Compound & Space group & Method & max. Γ phonon freq. (computed cell) [1/cm] \\
\hline
Ba3RaPd2O6 & C2 & DFT-r2SCAN & 617.0 \\